When a Pd$_{Sr}$ center in tausonite (STO) is calculated with r²SCAN, the net atomic charge of Pd from Bader analysis, defect charge state +2 is 1.39 e, the net atomic charge of Pd from Bader analysis, defect charge state +1 is 1.19 e, the net atomic charge of Pd from Bader analysis, defect charge state 0 is 0.81 e, the net atomic charge of Pd from Bader analysis, defect charge state -1 is 0.64 e and the net atomic charge of Pd from Bader analysis, defect charge state -2 is 0.29 e.